Crystal; Case; Method; Binding energy of occupied level 1 (counted from the highest, with levels of like energy grouped) [eV]
gaseous Te(NEt2)(OH); name: (diethylamido)(hydroxo)tellurium; G0W0@ωB97X-D3(BJ)//ωB97X-D3(BJ); 8.0